## first transition state in the aqueous oxidation of the Si-Sb bond of SiF3-SbH2 (a cluster model of antimony-doped silicon) by H2O2, 3 further explicit waters, etchant at 1 mol/L, multistep oxidation; at this point: Si-O forms and H transfer
ωB97M-V/SMD//B3LYP-D4 results
Wiberg bond index of the Si–Sb bond to the leaving group: 0.93
IAO partial charge of the central Si: 1.61 e
IAO-derived partial atomic charge on the Sb being displaced: 0.15 e
Wiberg bond index (WBI) for the incipient Si–O bond: 0.41